DFT results

r²SCAN+rVV10 predicts that TlInCl2 (Pmma, no. 51) has a m*_DOS,e of 0.80 m0, a smallest principal value of the conduction-band effective mass tensor of 0.30 m0, an electron effective mass in the heaviest direction of 0.39 m0, an energy of the next band above the CBM at the same k-point, relative to the CBM of 0.49 eV, a hole DOS mass of 0.49 m0 and a minimum eigenvalue of the hole effective-mass tensor of 0.20 m0. r²SCAN+rVV10 gives NaW2O2Br6 (Immm, no. 71) a mass density of 5.90 g cm⁻³, a cohesive energy per atom of 4.23 eV atom⁻¹ and a N(EF) of 0.16 per eV per atom. rev-vdW-DF2 gives Tl2GeAs2S6 (P-3) a total magnetic moment per atom of 0.00 μB per atom. the Bethe-Salpeter equation (on r²SCAN's bands) predicts that ordered KGe0.5Si0.5Se2 (I-42m, no. 121) has a BSE binding energy of the lowest singlet exciton of 0.374 eV, an E(first bright exciton) − E(S1) of 0.000 meV, an E(first non-dark singlet) − E(S1) of 0.000 meV, a total oscillator strength of the first bright excitonic transition of 0.71 per nm³, an oscillator strength of the first bright exciton along its strongest polarization direction of 1.1 per nm³ and a singlet–triplet energy gap ΔEST of 454.5 meV. linear response in PBEsol predicts that Sn2AsI2 (P-3m1, no. 164) has a λ of 0.95. PBEsol predicts that LiCdSb (F-43m) has an E_f of -0.37 eV atom⁻¹. r2SCAN gives BaPbTi2O6 (Amm2, no. 38) a mass density of 6.95 g cm⁻³, an energy relative to competing phases of 7 meV atom⁻¹ and a cohesive energy per atom of 6.10 eV atom⁻¹. r2SCAN gives Ca2AgTcO6 (P2_1/c, no. 14) a total magnetic moment per atom of 0.00 μB per atom. a calculation of effective masses (r²SCAN on HSE06's structure, without spin-orbit coupling) gives Cd6PdO8 (Fm-3m, no. 225) a minimum eigenvalue of the hole effective-mass tensor of 1.15 m0, a maximum eigenvalue of the hole effective-mass tensor of 1.15 m0, an energy separation between the highest and second-highest valence bands at the VBM k-point of 0.00 eV, a minimum energy separation to the next conduction band for states near the CBM of 1.97 eV, a closest approach in energy of the top valence band to the next lower band around the VBM of 0.00 eV and a mean m* of the heavier charge carrier (r²SCAN) of 1.15 m0. Experimentally, K5As4 (C2/m) has a formation enthalpy of -452.7 kJ/mol, or -0.5213 eV/atom (298 K). r2SCAN gives K5As4 (C2/m) an E_f of -0.58 eV atom⁻¹. r2SCAN predicts that NiPdBe2 (P4/mmm, no. 123) has a ρ(300 K) of 7.4 μΩ-cm. r2SCAN predicts that PrGaO3 (Pnma) has an E_f of -2.90 eV atom⁻¹. r²SCAN+rVV10 gives Lu2Te (R-3m, no. 166) a mass density of 9.15 g cm⁻³, an energy relative to competing phases of 177 meV atom⁻¹, a cohesive energy per atom of 4.63 eV atom⁻¹ and a N(EF) of 0.74 per eV per atom. r2SCAN predicts that WC-type hafnium monosulfide (P-6m2, no. 187) has a cell volume per atom of 17.1 Å^3/atom. r²SCAN with independent particles and G0W0's gap, at 157 nm predicts that Be(OH)F (Pmn21) (gap: G0W0, wavelength: 157, thickness: 500) has a real refractive index (157 nm) of 1.50 and a birefringence at a wavelength of 157 nm of 0.058. In experiments on AgGaSe2 (I-42d), the band gap is 1.83 eV. HSE06 predicts that chalcopyrite AgGaSe2 (I-42d) has a calculated electronic band gap of 1.40 eV.